CH3CHOH(ads) on N(CH3)2-precovered Mo(110) with a N(CH3)2 areal density of 4.5 × 10^14 cm⁻², lateral cell area: 1.12 nm² by RPBE//rev-vdW-DF2 (remark: the same calculation in rev-vdW-DF2 missed its lab check on clean surfaces; the layer rearranges into a higher form than its reference, and a lower one may exist) => E_f [CH4(g)/H2O(g)/H2(g) reference] 3.63 eV, adsorption energy difference from the bare surface (positive if weaker) 1.49 eV
Al vacancy in the interfacial region of pseudomorphic Al0.5Ga0.5N on GaN(0001), 1.0 Å into the Al0.5Ga0.5N from interface 2, the N face, (000-1), of GaN against Al0.5Ga0.5N, at a site bonded to 4 N, Fermi level at the VBM of GaN, against fcc Al by HSE (remark: one site in one model; a broken-symmetry spin state; a hybrid's energy for a metal is a doubtful reference; not checked against measurements) => formation energy (q = +1) 9.08 eV
interstitial oxygen in amorphous indium gallium zinc oxide (In:Ga:Zn = 3:1:2), site mean, EF set to the CBM, μ = ½E(O2) by HSE (remark: a learned potential made the glass; not checked against measurements, and a related check on crystals missed) => defect formation energy, q = -2 -0.56 eV
CH2 adsorbed on Al-terminated D023-ZrAl3(110) by r²SCAN+rVV10//rev-vdW-DF2 (remark: the same calculation in rev-vdW-DF2 missed its lab check) => formation energy relative to CH4(g) and H2(g) 0.43 eV